Computed values

formula  symmetry  system  method  remark  result
gaseous trimethylaluminium dimer (Al2Me6)  -  C atom (bonded to 3 H and Al; one of 4 alike), isolated molecule  PBEsol ΔSCF on r2SCAN+rVV10 geometries  its lab check passed, but lacked some of these elements  vacuum-referenced C 1s core-level binding energy calibrated against one experimental peak 289.28 eV; C 1s chemical shift referenced to the carbon atom bonded to 4 H in the free CH4 molecule -1.56 eV
anatase TiO2  I41/amd  Al on Ti's site next to a vacancy of O, charge +2, spin 1/2, about C1 symmetry, nucleus: O with 3 Ti at 1.90 to 2.03 Å, 2.7 Å from the atom with the most spin  r2SCAN on HSE06 geometries  the defect's images may have set the spin's place; the sign means little, as η is near 1  oxygen-17 quadrupole coupling constant (QCC) -0.96 MHz
Ge-substituted Pca2₁ ZrO2, 6.25% of cation sites  -  lattice-matched to the polar phase's (001) plane under -3% biaxial strain, own minimum-energy orientation, cation disorder from a single Zr30Ge2O64 SQS  HSE06 on r2SCAN+rVV10 geometries  not checked against measurements  computed Eg (counting any defect levels) 5.4 eV
amorphous Ta2O5 with 4.7×10¹⁴ OH/cm²  -  reaction O-H* + HfCpCl3 → O-Hf(C5H5)Cl2* + HCl (HfCpCl3 = trichloro(cyclopentadienyl)hafnium), 1.27 nm² of surface per supercell  r2SCAN+rVV10  not checked against measurements; one patch of a glass that a learned potential made; other bonds change too; the slab has a lower form  ΔE, separated reactants → adsorbed products -1.29 eV; reaction energy to the fully separated products, referenced to the separated reactants -0.77 eV; E_des of the gaseous product 0.53 eV
bulk InAs (F-43m) in which 3.12% of the indium sites are occupied by magnesium (impurity density 5.6×10²⁰ cm⁻³)  -  neutral dopant repeated periodically, cell clamped at the dopant-free r2SCAN+rVV10 lattice, SO coupling ignored  DFT (r2SCAN)  the same calculation in HSE06 missed its lab check  band-filling shift of the absorption edge for as many holes in the rigid bands of the dopant-free host 0.396 eV; Drude effective mass for an equal density of holes in the rigid bands of the undoped host 0.473 mₑ; ħω_p (unscreened, undoped host in the RBA, equal hole density) 1.27 eV
gaseous HfF2(OH)2⁻  -  doublet, anion of: difluorodihydroxohafnium  ωB97X-D3(BJ)  the ion is at best metastable  angle O-Hf-O 131 °
amorphous SiO2 with 4.1×10¹⁴ OH/cm²  -  (1-ethyl-1,4-cyclohexadiene)(ethylbenzene)ruthenium adsorbed on a full inhibitor layer of butylphosphonic acid (bound by BuPO3H2 + OH* → PC4H10O3* + H2O; 3.4 per nm²), less one molecule per cell,, 1.45 nm² of surface per supercell  rev-vdW-DF2//r2SCAN+rVV10  not checked against measurements; one patch of a glass that a learned potential made; the slab has a lower form  E_ads of the molecule (negative = bound) -0.89 eV
interstitial H in amorphous In-Ga oxide (In:Ga = 2:1)  -  -  HISS  a learned potential made the glass; not checked against measurements; in r2SCAN it would probably ionise first at some sites  site-to-site standard deviation of the lowest H hopping barrier, metal-to-metal hops, q = -1 0.38 eV
reduced-density amorphous InGaZnO4 (ρ = 5.24 g cm⁻³)  -  H atom (of a hydroxyl; nearest O at 0.984 and 1.97 Å; its O has Zn at 1.96 Å (which has 3 O), Zn at 2.16 Å (5 O), In at 2.22 Å (3 O)) at interstitial H (charge -1; as a hydroxyl; nearest metals Zn at 2.3 Å, Zn at 2.6 Å, In at 2.9 Å, In at 3.0 Å and In at 3.3 Å)  DFT (r2SCAN)  such values missed their lab check, which had only other elements; a learned potential made the glass; metals trap two of the electrons, and in HSE06 such forms are almost never as stable as charge +1  C_Q (e²qQ/h) of ²H 0.244 MHz; quadrupolar asymmetry parameter ηQ 0.03
Langmuir–Hinshelwood step Rh(CH2CHCH2)(CO)2* + H* → Rh(CO)2* + CH3CHCH2* on the Si termination of RhSi(011) (structure type MnP, lattice constants b < a < c)  -  -  RPBE//rev-vdW-DF2  only an estimate, as no saddle converged  activation barrier from reactants adsorbed at infinite separation 0.28 eV
one Au atom on free-standing pristine monolayer InSe  -  -  r2SCAN+rVV10  not checked against measurements; may not be converged; a trap on the path costs more to leave  activation energy for penetration of the sheet from the site where it lands 0.36 eV
clean adatom-covered Si(111)-(2×2) surface  -  reaction SnH4(g) → SnH3* + H* (dissociative adsorption; SnH3 goes to the Si adatom and H to the Si rest atom) at an adatom and the nearest rest atom (bare Si and bare Si), slab model with a 1.54 nm² lateral cell  HSE06-D3(BJ)//r2SCAN+rVV10  not checked against measurements; other bonds change too; the product isn't quite the equation's  ΔE_rxn from the separated reactants to the product -1.42 eV
gas-phase electron-impact dissociative ionization HfHF3 + e⁻ → H⁺ + HfF3 + 2e⁻  -  -  r2SCAN-D4//ωB97X-D3(BJ)  not checked against measurements  thermochemical onset at 0 K 16.90 eV
non-crystalline SiCN hydrogenated to 39 at.% H (cell formula Si36N22C28H54)  -  reaction Si-CH3 + CH3OH → Si-OCH3 + CH4 of one molecule with one Si-CH3 bond, single representative site, Si-C length 1.87 Å, attacked Si coordination 1 H + 3 C, leaving C coordination 3 H + 1 Si, angles at C of 105, 113 and 114 deg to the bond  r2SCAN+rVV10  this method missed its lab check on reaction energies; the glass is a bond-switching model  change in Gibbs free energy for reaction plus byproduct release to the gas at 1 bar per gaseous species and 25 °C -1.25 eV; change in Gibbs free energy for reaction plus byproduct release to the gas at 1 bar per gaseous species and 400 °C -1.17 eV; change in Gibbs free energy for reaction plus byproduct release to the gas at 1 bar per gaseous species and 900 °C -1.04 eV
the aqueous cleavage of the Ge-Si bond of GeH2(SiH3)-SiH3 (a cluster model of SiGe) by HF with acetic acid  -  3 further explicit waters, etchant at 1 mol/L, its parts already together, direct path with no adduct  ωB97M-V/C-PCM//B3LYP-D4  this method missed its lab check; the change with temperature is unreliable; ωB97M-V's barriers for Ge and SiGe are far above those from measured etch rates  log10 of the reaction rate per bond in 1/s from the Eyring equation at 80 °C with the preassociated etchant complex at 1 M -15.3
amorphous Al2O3 with 7.2×10¹⁴ OH/cm²  -  reaction OH* + imidazole → N2C3H3* + H2O, 1.11 nm² of surface per supercell  optB88-vdW//r2SCAN+rVV10  r2SCAN+rVV10 missed its lab check on barriers; one patch of a glass that a learned potential made; other bonds change too; the slab has a lower form  ΔE‡ (from the adsorbed state) 1.56 eV; transition-state energy referenced to the reactants at infinite separation -0.03 eV